## Ca2AlGaN2 [P4mm], lattice fixed to that of Ca2InGaN2
SCAN results
remark: doubtful: the k-mesh, or the interpolation on it, may be too coarse
density of states within about 0.2 eV of the Fermi level: 0.136 states/eV per atom

## MgCu2ZnO4 [Pmm2]
LDA results
density of states within about 0.2 eV of the Fermi level: 0.388 states/eV per atom
largest spin moment on one atom: 0.000 μB

## Ca4Se3 [R-3m]
PBEsol results
density of states within about 0.2 eV of the Fermi level: 0.224 states/eV per atom

## BaAg2GeSi [I4mm]
r2SCAN results
density of states within about 0.2 eV of the Fermi level: 0.354 states/eV per atom

## AgAu2Pb [Cmc21], on the lattice of AgAu2Sn
rev-vdW-DF2 results
remark: doubtful
density of states within about 0.2 eV of the Fermi level: 0.369 states/eV per atom

## RuCuAl4 [C2/m]
MS-B86bl results
density of states within about 0.2 eV of the Fermi level: 0.216 states/eV per atom

## Mg2HfBiO6 [R3], ε_biax = +2.4% in the (0001) plane
LDA results
density of states within about 0.2 eV of the Fermi level: 0.483 states/eV per atom

## VMnIr2 [P4/mmm]
WC results
density of states within about 0.2 eV of the Fermi level: 0.795 states/eV per atom
mean Fermi velocity: 4.298 10⁵ m/s
spin polarisation near the Fermi level: -33.42 %
largest spin moment on one atom: 1.996 μB